Computed values

| crystal | space group | functional | atomic volume [Å3/atom] |
|---|---|---|---|
| monoclinic ordered ZnS0.25Se0.75 | Pm | PBE | 22.8 |